r2SCAN+rVV10//rev-vdW-DF2 run on dissociation of adsorbed cyclo[C(CH)CHCHCHCH] into cyclo[C(C)CHCHCHCH]* and H* on Ru(0001) (remark: not checked against measurements) finished: reaction energy (each species adsorbed separately) = -0.32 eV
rev-vdW-DF2 run on decomposition of surface-bound COOH to surface-bound CO2 and hydrogen adatom on Mo(110) (remark: not checked against measurements) finished: reaction energy (each species adsorbed separately) = -0.83 eV